* amorphous phase of In-Ga-Zn-O with 1:1:4 cation stoichiometry, O atom (bonded to 4 Zn; 2.85 Å from the defect) at an O vacancy (charge 0; the missing O was bonded to 3 Zn; nearest metals Zn at 1.6 Å, Zn at 1.7 Å, Zn at 2.1 Å, Zn at 3.0 Å and Zn at 3.0 Å): HSE06 on r2SCAN geometries (remark: such values missed their lab check; a learned potential made the glass) C_Q (e²qQ/h) of ¹⁷O 2.01 MHz
* In_As near the HfO₂/In-terminated InAs(001) interface, distance into InAs from interface 1 of 8.2 Å, interface 1 being the upper (001) face of InAs with cation termination, against HfO₂, neighbours 4 In: TASK (remark: one site in one model; includes a wider rearrangement of the stack; not converged with the cell's size; its depth differs with its charge; the same calculation in HSE06 missed its lab check) effective U for charge state +3 -0.30 eV
* diplatinum silicide [No. 139], substrate-free layer, 0.81 nm thick, parallel to the (112) plane, 4-atomic-layer film with current flowing along [11̄0] at 300 K: PBEsol on rescaled r2SCAN geometries (remark: not checked against measurements) ballistic conductance per width G/W at -0.2 eV relative to the Fermi level 6.13 G₀/nm, ballistic conductance per width G/W at -0.1 eV relative to the Fermi level 6.17 G₀/nm, ballistic conductance per width G/W at +0.1 eV relative to the Fermi level 5.85 G₀/nm, ballistic conductance per width G/W at +0.2 eV relative to the Fermi level 6.06 G₀/nm
* reaction Mo(PhEt)2* → Mo(PhEt)* + PhEt* on Mo(321) precovered with 9.0 NH per nm², 1.67 nm² cell, PhEt: ethylbenzene: RPBE//rev-vdW-DF2 (remark: the saddle has no imaginary mode on a rigid slab; the layer rearranges into a higher form than its reference, and a lower one may exist; the search may have missed a lower arrangement of the layer; getting through the layer probably has a higher barrier; the reactant is unbound in this method, so this means little) energy barrier for the surface reaction from the adsorbed initial state 2.41 eV
* initially bare monoclinic ZrO2(-111), after replacing 6.8 O per nm² by 2 Br each, 1.33 nm² cell: r2SCAN+rVV10 (remark: a rebuilt layer, which a real surface needn't reach) valence band maximum of the slab's upper half relative to vacuum -7.28 eV, E_CBM − E_vac for the slab's top half -4.67 eV
* electrode half-reaction [WF₄(OH)(H₂O)] + H⁺ + e⁻ = [WF₄(H₂O)₂] in water: LC-ωPBE-D3(BJ)/SMD//B3LYP-D4 with no outer waters (remark: the same calculation in ωB97M-V/SMD missed its lab check; the method's mean absolute error on like measurements is 0.44 V) standard half-cell reduction potential versus SHE -0.20 V
* amorphous Ga-Zn oxide (Ga:Zn = 5:1), O atom (bonded to 3 Ga; 3.06 Å from the defect) at an O vacancy holding one H (charge +1; as H on metal; the missing O was bonded to 2 Ga and 1 Zn; nearest metals Ga at 1.7 Å, Zn at 2.0 Å, Ga at 2.5 Å, Ga at 2.8 Å and Ga at 3.2 Å): LAK on r2SCAN geometries (remark: such values missed their lab check; a learned potential made the glass) C_Q (e²qQ/h) of ¹⁷O 4.78 MHz
* breaking of the Sn-O bond by aqueous F⁻ in tin silicate modeled as the cluster Sn(OH)₃-OSi(OH)₃, 3 additional explicit water molecules, 1 M etchant, pathway in which the metal first binds the incoming group: PBE0-D3(BJ)/SMD//B3LYP-D4 (remark: this method missed its lab check; includes the metal's uptake of water; the metal may hold too few waters; forms with a further bridge, which can be much lower, were left out) ΔGPC relative to isolated reactants (T = 25 °C) -48.9 kJ mol⁻¹